Computed values

compound & symmetry & system & functional & remark & result \\
\hline
single O2 molecule + free-standing graphene with an O-substituted divacancy (4 rim atoms replaced by O) & - & - & HSE06-D3(BJ) on r²SCAN+rVV10 geometries & r2SCAN+rVV10 missed its lab check on the few such cases measured & adsorption energy at the physisorption minimum (negative for binding) -0.072 eV \\
hexagonal HfB2 & P6/mmm & Ta_{i} defect & PBEsol on r²SCAN geometries & not checked against measurements; may not be converged with the cell's size; it pushes an atom of B off its site & E_sol(Ta) vs. bulk Ta 14.60 eV \\
Rh(111) slab, initially bare, with O surface coverage of 24.1 atoms per square nanometre & - & reaction H2O(g) → O(surface) + H2(g), 0.75 nm² slab cell & r²SCAN+rVV10 & this method missed its lab check; a rebuilt layer, which a real surface needn't reach; r2SCAN+rVV10's magnetism here may be an artefact & avg. reaction energy, zero to current coverage 1.07 eV \\
clean AlAs(001)-c(4×4)β surface & - & reaction SiH4(g) → SiH3* + H* (dissociative adsorption) at the two atoms of one dimer (bare As and bare As), middle dimer of its block, 1.28 nm² cell & r²SCAN+rVV10 & its k-points omit Γ, so the gap may be too wide; other bonds change too & theoretical thin-slab band gap including surface states with the products adsorbed 0.83 eV \\
zinc-blende GaP & F-43m & Te on P's site next to a vacancy of Ga, charge -1, spin 1/2, about Cs symmetry, nucleus: P with 4 Ga at 2.36 to 2.38 Å, 3.79 Å from the atom with the most spin & DD-PBE0 on HSE06 geometries & the isotropic part lacks core polarization & ³¹P isotropic hyperfine interaction a_iso 34.6 MHz; axial hyperfine parameter b of phosphorus-31 (with A∥ = a + 2b) 15.5 MHz \\
Co monomer on Ta(110) with a quarter of the first-layer atoms replaced by Cu & - & - & RPBE & not checked against measurements; the adatom is metastable, as it's lower once it enters or rearranges the surface; functionals disagree on its spin; the added element's arrangement is assumed & surface migration energy by the hopping mechanism, easiest direction 0.750 eV; E_a (exchange mechanism, adatom with surface atom) 0.622 eV \\
Al(Me-amd)(C2H5)2 adsorbed on Al/Ru-terminated RuAl(110) & - & Me-amd: N,N'-dimethylacetamidinate & r²SCAN+rVV10//rev-vdW-DF2 & the same calculation in rev-vdW-DF2 missed its lab check; the slab's lower magnetic state isn't used & adsorbate binding energy (negative = attractive) -2.80 eV; reaction energy to form it from solid aluminum and gaseous CH4, NH3 and H2 4.22 eV \\
attack of HF2⁻ on SiF3-CH2CH2SiH3 (a cluster representing SiC or SiCO) with Si–C cleavage in water & - & 3 extra explicit H2O, [etchant] = 1 M, associative pathway & ωB97M-V/C-PCM//B3LYP-D4 & this method missed its lab check & G(reactant complex) − G(separated reactants) at 25 °C 35.2 kJ/mol; Gibbs free energy change at 25 °C from the separated reactants to transition state 1 (Si-F bond-forming step) 35.2 kJ/mol; Gibbs free energy at 25 °C of adduct intermediate Int1 referenced to the infinitely separated reactants 5.5 kJ/mol; ΔG(TS2, Si–F formation + H transfer) vs. separated reactants at 25 °C 37.9 kJ/mol; ΔG(separated reactants → adduct Int2) at 25 °C 36.5 kJ/mol; relative free energy of the third TS with respect to the separated reactants, Si-C scission and H transfer at 25 °C 111.9 kJ/mol \\
the gas-phase dissociative electron attachment e⁻ + Ti(MeCp)H3 → Ti(MeCp)H2 + H⁻ & - & - & ωB97M-V//ωB97X-D3(BJ) & not checked against measurements & thermodynamic energy threshold E_thr at 0 K 1.55 eV \\
substitutional yttrium on an tungsten site in a-Ru46W28N26 & - & site-averaged & PBEsol on r²SCAN geometries & not checked against measurements; a learned potential made the glass; only 2 sites gave a value & substitutional formation energy referenced to bulk Y and bulk W -1.17 eV \\
cubic Al3Sc & Pm-3m & Cu3Au-type structure, (111) biaxial tension, in-plane strains equal, out-of-plane direction relaxed & DFT-r2SCAN & past the first instability in r2SCAN & mean in-plane true stress σ_∥ (biaxial ε = 24%) 14.1 GPa; mean in-plane true stress σ_∥ (biaxial ε = 26%) 13.6 GPa \\
W5 cluster adsorbed on clean IrO2(110) & - & no reaction with the surface & DFT-PBEsol & the same calculation in r2SCAN+rVV10 missed its lab check; rests on an intact structure that is metastable against reacting with the surface; the thin slab distorts & energy difference between heaped or upright and flat-lying structures (former minus latter) -0.78 eV \\
amorphous In-Ga-O with In:Ga = 1:5 & - & O atom (bonded to 1 In and 2 Ga; 2.96 Å from the defect) at an O vacancy (charge +2; the missing O was bonded to 3 Ga; nearest metals Ga at 2.1 Å, Ga at 2.4 Å, Ga at 3.0 Å, Ga at 3.1 Å and Ga at 3.6 Å) & DFT-r2SCAN & not checked against measurements; a learned potential made the glass; includes a lasting rearrangement of the glass; without the cell's charged background, about 0.2 eV higher per unit of positive charge; with the core hole its sign may differ & initial-state oxygen 1s core-electron binding energy minus its mean value in the film without defects 0.13 eV; initial-state O 1s core-level binding energy shift relative to the same atom in the defect-free structure -0.05 eV \\
GaN & - & Si_{Ga}-In_{Ga}, charge state +1 & DFT-r2SCAN & such values missed their lab check, which had only other elements & initial-state Ga 2p core-level shift (CLS) in binding energy vs. pristine bulk, mean over 2 atoms 3.5 Å from the defect centre 0.51 eV; initial-state Ga 2p core-level shift (CLS) in binding energy vs. pristine bulk, mean over 4 atoms 4.2 Å from the defect centre 0.51 eV; initial-state Ga 2p BE shift vs. pristine bulk (one atom, 4.8 Å from defect center) 0.46 eV \\
Si(110), with one H on each top Si atom & - & etch step I2(g) → I (on a further Si) + I (on a further Si), with the surface's Si-Si parted, and Si-H formed (the first reaction of I2 near the Si-Si back bond of (*Si)(*SiH)2SiI), 1.25 nm² cell & r²SCAN+rVV10 & - & shift in the cell's outward dipole moment in the adsorbed-product state, referenced to the surface before the step -0.52 e Å \\
a-GeSe2 & - & one HCl molecule & transition-state theory on rev-vdW-DF2 on r²SCAN+rVV10 geometries & not checked against measurements; a learned potential made the glass; uncertain by an order of magnitude or more; a real film may be far more permeable; in some cells the gas only turns or shifts at the saddle, or the barrier is only a lower bound for its path, or a lower path may be missing, or the top is approximate, as no saddle converged, or one of the path's saddles is unconfirmed, so the barrier may be too low & median log10 gas permeability over 5 cells (mol·m⁻¹·s⁻¹·Pa⁻¹, dilute limit, 200 °C) -20.9; median log10 gas permeability over 5 cells (mol·m⁻¹·s⁻¹·Pa⁻¹, dilute limit, 400 °C) -19.1 \\
a shorted capacitor of wurtzite ZnO (0001) between Ta-ended TaC(111) electrodes & - & 8 cation planes thick, rock-salt TaC strained to fit the film, single domain & r²SCAN+rVV10 & this method missed its lab check; an interface reacted; sensitive to the k-mesh; carriers spilled into the film in r2SCAN+rVV10, so barriers and fields reflect a pinned band edge, not the interface; includes any change in the interface's bonding & change in electron Schottky barrier height on polarization reversal (P away from minus toward the electrode) -1.06 eV; effective screening length λ -0.052 Å \\
Si3N4 on Si(001) & - & N atom (bonded to 2 Si at 1.66 to 1.67 Å with an angle of 128°; 2.5 Å from the defect's centre; 0.3 Å into the amorphous Si3N4 from the interface) at interstitial H (charge -1; 0.8 Å into the Si from the interface) in a stack & PBEsol ΔSCF on HSE06 geometries & atoms' shifts narrowly missed their lab check; one small model of the interface & E_B(N 1s, with defect) − E_B(N 1s, same atom without defect) -1.98 eV; initial-state term of ΔE_B(N 1s) relative to the same atom in the defect-free model -2.04 eV; contribution of final-state screening to the nitrogen 1s XPS shift compared with the same atom without the defect 0.06 eV \\
Si0.5Ge0.5(100) with OH bonded to each dimer's Si and H bonded to its Ge, alternating from side to side along the dimer row & - & band of the antisymmetric C-H stretch of CH3 bonded to N (the lower in wavenumber of 2 such; 8 modes per cell) at the reacting site after the step O-H* + Hf(NMe2)4 → O-Hf(NMe2)3* + HNMe2, 1.2 nm² per periodic cell & DFT-PBEsol & not checked against measurements; one random arrangement of the alloy; the product may have lower forms & I_IR per cell (E ⊥ surface) 100 km/mol \\
antipolar orthorhombic (Pbca) Hf0.5Zr0.5O2 with La on 6.25% of the cation sites, Gd on 6.25% of the cation sites and compensating vacancies on 3.12% of the O sites & - & stress-free, one quasi-random Hf14Zr14La2Gd2O62 cell & r²SCAN+rVV10 & not checked against measurements & ΔE relative to the polar Pca2_1 phase -1.1 meV per formula unit \\
amorphous In-Ga oxide (In:Ga = 1:2) & - & O atom (bonded to 2 In and 1 Ga; 3.69 Å from the defect) at an O vacancy holding one H (charge -1; as H on metal; the missing O was bonded to 1 In and 3 Ga; nearest metals Ga at 1.4 Å, Ga at 2.0 Å, Ga at 2.3 Å, In at 3.1 Å and Ga at 3.3 Å) & HSE06 on r²SCAN geometries & such values missed their lab check; a learned potential made the glass; metals trap two of the electrons, and in HSE06 such forms are almost never as stable as charge +1 & oxygen-17 quadrupolar coupling C_Q 5.50 MHz \\
S-site Sb in free-standing 1T-PtS2 single layer & - & - & DFT-HSE06 & such values missed their lab check & ε(+/0) − E_v 0.34 eV; E_c − ε(+/0) 2.35 eV; ε(+1/0) − E_vac -6.67 eV; ε(0/−) − E_v 1.21 eV; E_c − ε(0/−) 1.47 eV; ε(0/-1) − E_vac -5.80 eV \\
trigonal Ni2Al3 & P-3m1 & Pt_{Ni} defect & PBEsol on r²SCAN geometries & not checked against measurements & solution energy of Pt relative to bulk Pt and bulk Ni -0.72 eV \\
H3PO4-induced splitting of Ti(OH)2F-OTi(OH)3 (TiO2 model cluster) at its Ti–O bond under aqueous conditions & - & extra explicit waters: 3, etchant: 1 M, path: new group binds to the metal first & LC-ωPBE-D3(BJ)/SMD//B3LYP-D4 & this method missed its lab check; the vibrations don't confirm a saddle; includes the metal's uptake of water; the metal may hold too few waters; forms with a further bridge, which can be much lower, were left out & ΔG‡ for Ti-O bond cleavage via TS3 measured from the separated reactants at 25 °C -0.7 kJ/mol \\
the aqueous cleavage of the Si-O bond of Si(OSiH3)(OH)2-OSiH3 (a cluster model of SiO2) by water & - & 4 further explicit waters, in pure water, associative path & r²SCAN-D4/SMD//B3LYP-D4 & this method missed its lab check & ΔG(isolated reactants → Si–O cleavage TS4) at 25 °C 67.4 kJ/mol; Gibbs energy ΔG of the post-reactive complex relative to the reactants at infinite separation (25 °C) 23.1 kJ/mol \\
F diffusion along the coincidence interface of Rh(111) with two sheets of graphene & - & surface cell ratio 13:16, relative rotation 13.9°, residual graphene strain -1.6% / -1.6% & rev-vdW-DF2 & the same calculation in r2SCAN missed its lab check; an idealized interface & Q ∥ [-101] (incl. any defect formation) 0.35 eV; Q ∥ [1-21] (incl. any defect formation) 0.35 eV; activation energy difference relative to bulk diffusion, along the easiest direction -2.02 eV; Q_gb − Q_v + E_seg (minimum over directions, E_seg < 0 for segregation) -5.08 eV \\
cubic Y2O3 & Ia-3 & F on O's site next to Zr on Y's site, charge +1, spin 1/2, on the Y site with 6 O at a mean 2.28 Å, about C1 symmetry & PBEsol on HSE06 geometries & - & N↑ − N↓ summed over all F atoms 0.02 electrons; N↑ − N↓ summed over all O atoms 0.34 electrons; N↑ − N↓ summed over all Y atoms 0.23 electrons; N↑ − N↓ summed over all Zr atoms 0.41 electrons \\
HF-induced splitting of SiF3-NHSi(CH3)3 (SiCN model cluster) at its Si–N bond under aqueous conditions & - & 3 extra explicit H2O, [etchant] = 1 M, associative pathway & LC-ωPBE-D3(BJ)/SMD//B3LYP-D4 & this method missed its lab check & ΔG(TS4) vs. separated reactants (Si-N breaks, H transfer, 25 °C) 16.2 kJ/mol; Gibbs energy ΔG of the post-reactive complex relative to the reactants at infinite separation (25 °C) -75.6 kJ/mol \\
amorphous In-Ga-Zn oxide (In:Ga:Zn = 2:3:1) & - & O atom (neighbours Ga at 1.82 Å (which has 4 O), In at 2.04 Å (6 O), In at 2.13 Å (5 O)), defect-free, quenched sample 4, 1 eV broadening, energy scale calibrated to ZnO's measured peak & LAK with a full core hole on r²SCAN geometries & such values missed their lab check; a learned potential made the glass & O K-edge absorption threshold (taken at a cross-section of 0.25 Mb) 531.91 eV; spectral centroid E_c of the oxygen K-edge absorption in the range 528 to 548 eV 538.62 eV; energy position of peak 1 of 2 in the O K-edge X-ray absorption near-edge structure 537.0 eV; O K-edge absorption peak energy (2nd of 2 peaks) 543.1 eV \\
ZrF4 on aluminum-terminated D0₂₃-structured ZrAl3(110) & - & - & rev-vdW-DF2 & - & change in zero-point energy upon adsorption 0.02 eV; net charge of the adsorbed species by Bader analysis -1.85 e; ΔΦ upon adsorption (1 adsorbate per 1.47 nm²) -0.03 eV; maximum harmonic vibrational wavenumber of the adsorbate 433 cm⁻¹ \\
α-cristobalite SiO2(101) with a single-silanol density of 4.9 nm⁻² & - & band of the Si-O stretch of OH bonded to Hf and Si (one mode per cell) at the reacting site before the step O-HfBr3* + NH3 → O-HfBr2(NH2)* + HBr (earlier: HfBr4 binds at O-H and loses Br as HBr), 1.6 nm² per periodic cell & DFT-PBEsol & not checked against measurements; less sure, as it couples to atoms that were held; rough, from few k-points & IR intensity per cell summed over both in-plane directions 290 km/mol \\
free-standing Hf0.5Zr0.5O2 slab (parent phase: tetragonal P42/nmc, orientation: (001), cation layers: 6) & - & indexed with a = 3.6 Å, b = 3.6 Å, c = 5.2 Å, Hf and Zr on alternating planes, each surface with 1 × (2 Cl in place of one O) per 26 Å² & r²SCAN+rVV10 & not checked against measurements; it may have no barrier to the lower form; only metastable & tensile (+) or compressive (−) surface stress along the cell's 5.06 Å axis -5.30 N/m; tension-positive surface stress at right angles to the cell's 5.06 Å side -5.81 N/m; magnitude of the surface shear stress along the 5.06 Å cell edge 0.40 N/m \\